DFT results

Zr(NEtMe)4 adsorbed on bare TiN(100) (coverage 0.56 per nm², intact) was studied in vdW-DF2, where its shortest adsorbate–surface Zr–N distance equals 2.41 angstrom.
ZrCl₄ on a distorted clean cubic TaN(100) surface (undissociated, 0.65 molecules/nm²) was studied in vdW-DF2 (remark: the thin slab distorts; the surface is metastable, as it has a lower form), where its shortest adsorbate–surface Zr–N distance equals 2.14 angstrom.